r2SCAN run on orthorhombic FeMnS2 [No. 49] finished: density = 3.54 g/cm3, ΔE vs. competing phases = 95 meV per atom, atomization energy per atom = 4.19 eV/atom
r2SCAN+U run on orthorhombic iron(II) oxide (FeO) [No. 38] finished: density = 3.39 g/cm3, ΔE vs. competing phases = 190 meV per atom; vs experiment: FeO (wustite, Fm-3m): density = 5.956 g/cm³ (X-ray density from cell volume, diffraction)
r2SCAN run on tetragonal AgBaO2 [No. 123] finished: density = 6.87 g/cm3, ΔE vs. competing phases = -16 meV per atom, atomization energy per atom = 4.27 eV/atom, DOS at the Fermi level = 0.15 per eV per atom
r2SCAN run on orthorhombic N3WY [No. 33] finished: density = 8.69 g/cm3, ΔE vs. competing phases = 34 meV per atom, atomization energy per atom = 6.47 eV/atom
r2SCAN run on NiPdSi [P-62m] finished: density = 8.60 g/cm3, ΔE vs. competing phases = 41 meV per atom, atomization energy per atom = 5.08 eV/atom, DOS at the Fermi level = 0.23 per eV per atom
r2SCAN+U run on rhombohedral LiMnO5V [No. 155] finished: density = 3.23 g/cm3
r2SCAN run on tetragonal CaNNa [No. 131] finished: density = 2.30 g/cm3, atomization energy per atom = 2.90 eV/atom
PBE run on monoclinic Ba2Cl2EuI4 [No. 15] finished: density = 3.48 g/cm3, ΔE vs. competing phases = 58 meV per atom, atomization energy per atom = 3.53 eV/atom
r2SCAN run on YNi4Si2 [P42/mnm], no spin finished: density = 6.81 g/cm3, atomization energy per atom = 5.23 eV/atom, DOS at the Fermi level = 0.77 per eV per atom
r2SCAN run on orthorhombic GaNa3O5Sn [No. 33] finished: density = 3.87 g/cm3, ΔE vs. competing phases = 127 meV per atom, atomization energy per atom = 4.21 eV/atom
r2SCAN run on monoclinic Li2Ni3O5 [No. 12] finished: density = 5.25 g/cm3, atomization energy per atom = 4.61 eV/atom
r2SCAN run on monoclinic H2MgMnO4 [No. 6] finished: density = 3.84 g/cm3, atomization energy per atom = 4.53 eV/atom
r2SCAN+rVV10 run on LiTlTe [P63/mmc] finished: density = 6.49 g/cm3, atomization energy per atom = 2.85 eV/atom
PBE run on orthorhombic gadolinium sesquisulfide (Gd2S3) [No. 62] finished: density = 6.11 g/cm3, ΔE vs. competing phases = 8 meV per atom, atomization energy per atom = 5.41 eV/atom; vs experiment: density = 6.16 g/cm³ (type A)
r2SCAN+rVV10 run on CaTiIrO6 [P21] finished: density = 5.84 g/cm3, ΔE vs. competing phases = 92 meV per atom, atomization energy per atom = 5.73 eV/atom, DOS at the Fermi level = 0.13 per eV per atom
r2SCAN+U run on trigonal Co2Cs2O7Sr2 [No. 162] finished: density = 4.94 g/cm3, ΔE vs. competing phases = 65 meV per atom
r2SCAN run on orthorhombic Bi2MoO6 [No. 42] finished: density = 8.00 g/cm3, ΔE vs. competing phases = 13 meV per atom, atomization energy per atom = 4.76 eV/atom; vs experiment: Bi2MoO6 (koechlinite, Pca21): density = 8.281 g/cm³ (X-ray density)
r2SCAN+U run on monoclinic BaNiO3Rb [No. 11] finished: density = 4.86 g/cm3, ΔE vs. competing phases = 34 meV per atom
r2SCAN run on ZnV2O6 [P-1] finished: density = 1.99 g/cm3, ΔE vs. competing phases = 25 meV per atom, atomization energy per atom = 5.40 eV/atom; vs experiment: ZnV2O6 (C2): density = 4.38 g/cm³ (single crystal, X-ray density)
r2SCAN run on α-SnSe [Pnma] finished: density = 5.80 g/cm3, ΔE vs. competing phases = -90 meV per atom, atomization energy per atom = 3.33 eV/atom; vs experiment: density = 6.18 g/cm³ (orthorhombic), cohesive energy = 619 kJ/mol, or 3.21 eV per atom (heats of formation)
PBE run on Dy3Ga2 [P4/mbm], no spin finished: density = 8.24 g/cm3, DOS at the Fermi level = 0.89 per eV per atom
r2SCAN+rVV10 run on monoclinic Ge2O6Si [No. 12] finished: density = 4.90 g/cm3, ΔE vs. competing phases = 112 meV per atom, atomization energy per atom = 5.51 eV/atom
r2SCAN run on cubic barium sulfate finished: density = 3.99 g/cm3, ΔE vs. competing phases = 152 meV per atom, atomization energy per atom = 5.03 eV/atom; vs experiment: BaSO4 (Pnma): cohesive energy = 2929 kJ/mol (298.15 K, enthalpy of atomisation at 298 K); BaSO4 (rhombic, Pnma): density = 4.5 g/cm³
r2SCAN+D4 run on orthorhombic antimony trichloride (SbCl3) [No. 62] finished: density = 3.24 g/cm3, ΔE vs. competing phases = -285 meV per atom; vs experiment: density = 3.14 g/cm³ (288 to 298 K)
r2SCAN run on orthorhombic F5KNaNbO [No. 33] finished: density = 3.12 g/cm3, ΔE vs. competing phases = 4 meV per atom, atomization energy per atom = 4.97 eV/atom
PBE run on hexagonal NaNbS2 [No. 194] finished: density = 4.14 g/cm3, ΔE vs. competing phases = 7 meV per atom, atomization energy per atom = 4.79 eV/atom
r2SCAN+D4 run on triclinic Br3H2NP [No. 1] finished: density = 3.22 g/cm3
r2SCAN+U run on tetragonal lithium cobalt oxide (LiCoO2) [No. 141], non-spin-polarized finished: density = 5.19 g/cm3; vs experiment: LiCoO2 (layered rhombohedral, R-3m): density = 5.05 g/cm³
r2SCAN run on orthorhombic magnesium tungstate (MgWO4) [No. 63] finished: density = 5.70 g/cm3, ΔE vs. competing phases = 58 meV per atom, atomization energy per atom = 6.10 eV/atom; vs experiment: MgWO4 (P2/c): density = 6.89 g/cm³
PBE run on 21R-silicon carbide finished: density = 3.17 g/cm3, atomization energy per atom = 6.41 eV/atom; vs experiment: SiC (phase not stated): density = 3.16 g/cm³, cohesive energy = 294.9 kcal/mol
r2SCAN run on orthorhombic In4Sr [No. 58] finished: density = 5.39 g/cm3, ΔE vs. competing phases = 122 meV per atom, atomization energy per atom = 2.57 eV/atom, DOS at the Fermi level = 0.01 per eV per atom
PBEsol run on Li4SnS4 [P-421c] finished: density = 2.76 g/cm3; vs experiment: Li4SnS4 (orthorhombic, Pnma): density = 2.552 g/cm³ (X-ray density)